| Formula | Symmetry | Method | Result |
|---|---|---|---|
| Ir₃Ni₂Sr | P6/mmm | r2SCAN | absolute value of the nuclear quadrupole coupling constant of nickel 3.68 MHz; highest Ni NQR frequency 1.84 MHz |
| Cu2PtGa | P4/mmm | r2SCAN | absolute value of the nuclear quadrupole coupling constant of gallium 17.3 MHz; highest Ga NQR frequency 8.65 MHz |
| AlMnZr₂ | P4/mmm | r2SCAN | absolute value of the nuclear quadrupole coupling constant of manganese 11.3 MHz; highest Mn NQR frequency 3.40 MHz; Vzz(Al) -2.04 ×10²¹ V/m²; Al quadrupolar asymmetry parameter ηQ 0.00; absolute value of the nuclear quadrupole coupling constant of aluminum 7.22 MHz; highest Al NQR frequency 2.17 MHz |
| Pt₅Pd₂Ti₂ | C2/m | r2SCAN | absolute value of the nuclear quadrupole coupling constant of palladium 57.9 MHz; highest Pd NQR frequency 16.0 MHz |
| SrAuBi | P63/mmc | r²SCAN+rVV10 | absolute value of the nuclear quadrupole coupling constant of bismuth 585 MHz; highest Bi NQR frequency 97.5 MHz |
| Na₂OHCl | P2₁/m | r2SCAN | absolute value of the nuclear quadrupole coupling constant of hydrogen 0.313 MHz; highest H NQR frequency 0.235 MHz; Vzz(Cl) -1.57 ×10²¹ V/m²; Cl quadrupolar asymmetry parameter ηQ 0.18; absolute value of the nuclear quadrupole coupling constant of chlorine 3.10 MHz; highest Cl NQR frequency 1.56 MHz |
| Th₂N₂Te | I4/mmm | r2SCAN | absolute value of the nuclear quadrupole coupling constant of nitrogen 0.347 MHz; highest N NQR frequency 0.260 MHz; Vzz(Te) -1.63 ×10²¹ V/m²; Te quadrupolar asymmetry parameter ηQ 0.00 |
| CeLiKS₃ | P2₁/m | r²SCAN+rVV10 | absolute value of the nuclear quadrupole coupling constant of lithium 0.043 MHz; highest Li NQR frequency 0.024 MHz; Vzz(Ce) 9.57 ×10²¹ V/m²; Ce quadrupolar asymmetry parameter ηQ 0.13 |
| V₂ZrSr₃O₉ | C2 | r²SCAN+U | absolute value of the nuclear quadrupole coupling constant of vanadium 3.77 MHz; highest V NQR frequency 0.724 MHz |
| PbPdNa | Fmmm | r2SCAN | absolute value of the nuclear quadrupole coupling constant of palladium 111 MHz; highest Pd NQR frequency 31.0 MHz; Vzz(Pb) -37.0 ×10²¹ V/m²; Pb quadrupolar asymmetry parameter ηQ 0.37 |
| MoInBaF₆ | P-3 | r²SCAN+U | absolute value of the nuclear quadrupole coupling constant of molybdenum 1.54 MHz; highest Mo NQR frequency 0.462 MHz |
| C₁₄H₁₈Cl₃NO₂S | P2₁ | r²SCAN+rVV10 | absolute value of the nuclear quadrupole coupling constant of sulfur 31.2 MHz; highest S NQR frequency 15.7 MHz |
| RbSrH2F | P4/mmm | r2SCAN | absolute value of the nuclear quadrupole coupling constant of strontium 27.0 MHz; highest Sr NQR frequency 4.51 MHz; Vzz(H) 0.38 ×10²¹ V/m²; H quadrupolar asymmetry parameter ηQ 0.00; absolute value of the nuclear quadrupole coupling constant of hydrogen 0.026 MHz; highest H NQR frequency 0.020 MHz |
| Pd14GaAl | P4/mmm | r2SCAN | absolute value of the nuclear quadrupole coupling constant of aluminum 1.70 MHz; highest Al NQR frequency 0.511 MHz |
| GaNiV₂ | Immm | r2SCAN | absolute value of the nuclear quadrupole coupling constant of nickel 14.5 MHz; highest Ni NQR frequency 8.01 MHz; Vzz(Ga) -5.57 ×10²¹ V/m²; Ga quadrupolar asymmetry parameter ηQ 0.70; absolute value of the nuclear quadrupole coupling constant of gallium 23.0 MHz; highest Ga NQR frequency 12.4 MHz |
| C₂H₈Br₃CuNO | P-1 | r²SCAN+rVV10 | absolute value of the nuclear quadrupole coupling constant of copper 65.0 MHz; highest Cu NQR frequency 32.7 MHz; Vzz(O) -17.2 ×10²¹ V/m²; O quadrupolar asymmetry parameter ηQ 0.82; absolute value of the nuclear quadrupole coupling constant of oxygen 10.6 MHz; highest O NQR frequency 2.90 MHz |